| Compound | Symmetry | Case | Method | Remark | Result |
|---|---|---|---|---|---|
| sapphire (alumina) | - | complex of the hydrogen interstitial and a substitutional carbon impurity at the aluminum site | PBE0 | - | metastable transition level above valence band (0/-1) 6.07 eV |
| RbVF4·2H2O | C2/c | (100) surface, outermost layer half a plane of Rb, subsurface H, from the bulk band edges | r2SCAN+U | - | ionization energy 4.6 eV |
| LaCuGa3 | I4mm | (101) surface, outermost layer Ga, subsurface Cu and, on the other side, outermost layer La, subsurface Ga and Ga | r2SCAN | - | mean surface energy 1.31 J/m²; mean tensile surface stress averaged over directions 1.1 N/m |
| Ag2CdGeTe3Se | Cm | substitutional indium impurity at the cadmium site | r2SCAN+rVV10 with HSE06 band edges | - | transition level above valence band (+1/0) 0.63 eV; transition level below conduction band (+1/0) 0.01 eV |
| DyAl3C3 | P63/mmc | carbon vacancy defect, 4f position, fractional coordinates 1/3, 2/3, 0.09 | r2SCAN with HSE06 band edges | further charges may be stable; By its imaginary polar vibration the perfect crystal would distort at 0 K, and these numbers are for the undistorted form; 4f levels left out | transition level above valence band (+2/+1) 0.48 eV; transition level below conduction band (+2/+1) 0.01 eV; transition level above valence band (+1/0) 0.48 eV; transition level below conduction band (+1/0) 0.00 eV |
| Ac3Si2S8I | C2/c | sulfur on the silicon site | r2SCAN+rVV10 with HSE06 band edges | further charges may be stable | unpaired electrons (charge +2) 0.00; unpaired electrons (charge +1) 1; unpaired electrons (charge 0) 0.00; unpaired electrons (charge -1) 1; unpaired electrons (charge -2) 0.00; unpaired electrons (charge -4) 0.00 |
| Ti2FePtSb2 | I-42d | Sn on Sb's site, in the growth that favours it most | r2SCAN with HSE06 band edges | - | formation energy with Fermi level at valence band top (charge 0) 0.72 eV; formation energy with Fermi level at valence band top (charge -1) 0.90 eV |
| Au2ZrTe3 | P21/m | - | r2SCAN+rVV10 | - | exfoliation energy 21.7 meV/Å²; exfoliation energy 86 meV/atom; layer work function 4.27 eV; layer thickness between outermost nuclei 4.04 Å; layer spacing in the crystal 6.93 Å |
| ilmenite-type TiSnO3 | R-3 | Ti vacancy, in the growth that favours it most | r2SCAN+rVV10 with HSE06 band edges | further charges may be stable | formation energy with Fermi level in mid gap 2.80 eV |
| LiSi2N3 | Cmc21 | N vacancy, site 4a at 0 0.23 0.57 | DD-RSH-CAM | further charges may be stable | transition level above valence band (-1/-3) 6.35 eV; transition level below conduction band (-1/-3) 1.31 eV |
| Zr5Si3N | P63/mcm | (0001) surface, ending in half a plane of Zr2N over Zr3Si3 | r2SCAN | - | work function 3.2 eV |
| zinc-blende InP | F-43m | Be on In's site next to Si on In's site | HSE06 | - | binding energy (positive if they attract) (Be_In(-1) + Si_In(+1) → Be_In–Si_In(0)) 0.21 eV |
| AgCuCdSiSe4 | I-4 | (103) surface, outermost layer Ag, subsurface Se, from the bulk band edges | HSE06 | - | ionization energy 5.8 eV |
| CuAl3P2Se2 | P-4m2 | Al on Cu's site | r2SCAN with HSE06 band edges | further charges may be stable | transition level above valence band (+2/0) 1.61 eV; transition level below conduction band (+2/0) 0.30 eV |
| CuGaTeSe | I-42d | random solid solution | r2SCAN+rVV10 | - | formation energy -0.4 eV/atom |
| SbPS4 (antimony thiophosphate) | P-1 | hydrogen interstitial, growth conditions most conducive to defect formation | r2SCAN+rVV10 with HSE06 band edges | - | formation energy with Fermi level in mid gap 1.18 eV |
| Y2ScN3 | Immm | N vacancy, site 4j at 0.5 0 0.16, in the growth that favours it most | r2SCAN with HSE06 band edges | further charges may be stable; By its imaginary polar vibration the perfect crystal would distort at 0 K, and these numbers are for the undistorted form; Its formation energy is below zero at every Fermi level, so either the crystal takes up this defect in bulk, or a competing phase that would limit it isn't listed | formation energy with Fermi level in mid gap -1.76 eV |
| h-BN | P63/mmc | C on N's site next to a vacancy of B | PBE0 | C_N–v_B can rearrange into a lower defect; v_B can rearrange into a lower defect | binding energy (positive if they attract) (C_N(0) + v_B(-1) → C_N–v_B(-1)) 1.48 eV; binding energy (positive if they attract) (C_N(-1) + v_B(-1) → C_N–v_B(-2)) 0.38 eV |
| GaAlS3 | Cc | (010) surface, outermost layer GaS (out of GaAlS3), subsurface AlS2 (out of GaAlS3) and GaAlS3, from the bulk band edges | r2SCAN | - | ionization energy 6.2 eV |
| Ba2CrO5 | C2/m | (100) surface, ending in O over Cr | r2SCAN | - | tensile surface stress averaged over directions -0.3 N/m |
| ZnGa2SiAs4 | I-42m | zinc vacancy defect | DD-RSH-CAM | further charges may be stable | transition level above valence band (+2/-2) 0.18 eV; transition level below conduction band (+2/-2) 1.61 eV |
| MgO (magnesium oxide) | - | migration of the chlorine interstitial, rock-salt, 1- charge state | RPA+ on HSE06's orbitals | this method missed its lab check | migration barrier (in all three dimensions) 0.99 eV |
| NiP (nickel monophosphide) | Cmc21 | (100) surface, outermost layer P, subsurface Ni | r2SCAN | - | work function 5.1 eV |
| Li2RhF6 (lithium hexafluororhodate(IV)) | P42/mnm | neutral lithium vacancy defect, Li-rich | r2SCAN | - | formation energy 5.9 eV |